* KSr2Nb3O10 in P4/mmm: SevenNet-l3i5 (machine-learned potential) cell volume per atom 15.3 Å^3/atom
* ordered Sn0.6Si0.3Ge0.1 in R3m: HSE06 hybrid DFT cell volume per atom 28.9 Å^3/atom
* Ru2 Si1 V1 in Fm-3m: r2SCAN meta-GGA (remark: not the ground state) cell volume per atom 12.9 Å^3/atom
* Ag1 Ca2 F8 La1 in I4/mmm: PET-MAD-S 1.6 (machine-learned potential) cell volume per atom 14.6 Å^3/atom
* K1 Lu1 O2 in P6_3/mmc: optPBE-vdW cell volume per atom 15.7 Å^3/atom
* Y2SnC in R-3m: r2SCAN meta-GGA cell volume per atom 22.5 Å^3/atom
* ordered Si0.5Ge0.5 in Imm2: DFT (PBEsol) cell volume per atom 21.3 Å^3/atom
* GaAl6P3As4 in C2/m: SCAN+rVV10 cell volume per atom 17.2 Å^3/atom